Simulation summary

tetragonal ordered MgSi₀.₅Ge₀.₅P₂ (I-4) by PET-OMat-S (machine-learned potential) => V/N 21.9 Å³/atom
orthorhombic Ti₃MoIr₂ (Cmmm), -1% biaxial strain in the (001) plane by HISS => V/N 14.5 Å³/atom
orthorhombic H₅NBr₂ (Imm2) by PBEsol+D3(BJ) (remark: without LO-TO splitting) => top zone-centre optical mode 3091 cm-1
cubic FeVF₆ (Fm-3m) by DFT-r2SCAN (remark: not the ground state) => highest spin moment of any atom 4.129 μB
tetragonal EuB₂ (I4/mmm) by DFT-PBEsol (remark: not the ground state) => density of states N(E) averaged over approximately EF ± 0.2 eV 1.260 states/eV per atom, Fermi-surface average of vF 2.346 10⁵ m/s, spin polarization P close to the Fermi level 53.01 %, elastic stiffness c11 121.9 GPa, elastic stiffness c12 61.36 GPa, elastic stiffness c13 -3.99 GPa
Hg4S2SeTe (R3m) by DFT-PBEsol => formation energy -0.16 eV atom⁻¹
tetragonal TaWN (P4/nmm) by DFT (LDA) => formation energy -1.01 eV atom⁻¹
MgTiPd2 (Fm-3m) by rVV10 (remark: without LO-TO splitting) => top zone-centre optical mode 275 cm-1
orthorhombic TaZr₃C₂N₂ (Cmmm) by BEEF-vdW => calculated band gap 0.00 eV
trigonal TiSnPtSe₆ (P3m1), +1.2% biaxial strain in the (0001) plane by SCAN+rVV10 => density of states N(E) averaged over approximately EF ± 0.2 eV 0.153 states/eV per atom, strain energy Es 3.143 meV/atom, average in-plane stress (σxx + σyy)/2 (tensile > 0) 1.735 GPa
orthorhombic Cu₂HgSiS₂Se₂ (Fmm2) by DFT (LDA) (remark: doubtful: it includes the strain energy of another functional's geometry) => formation energy -0.38 eV atom⁻¹
Zn3Be3Se5Te (P3m1) by DFT-PBEsol => reciprocal of the direction-averaged inverse hole effective mass 0.361 m_0, isotropic shear modulus μ (Hill approximation) 35.96 GPa, Young's modulus E in the Hill approximation 91.68 GPa, elastic stiffness c11 119.4 GPa, elastic stiffness c12 42.51 GPa
CsRb2InI6 (R3) by PET-MAD-S 1.6+D3(BJ) (machine-learned potential) => elastic stiffness c44 5.56 GPa, Poisson's ratio from the Hill-averaged bulk and shear moduli 0.344, longitudinal sound speed in the polycrystalline material 2.028 km s⁻¹, shear sound speed (polycrystalline) 0.990 km s⁻¹, Debye temperature from elastic constants 90.23 K
hexagonal SrAl₂P₂ (P6₃/mmc) by DFT (LDA) => formation energy -0.77 eV atom⁻¹
rhombohedral BaIr₂Cu (R3m), -1.2% biaxial strain in the (0001) plane by DFT-PBEsol => lowest zone-center optical phonon frequency (negative if imaginary) 52.63 cm-1
orthorhombic Ta₂VN₃ (Ima2) by DFT-r2SCAN => V/N 10.7 Å³/atom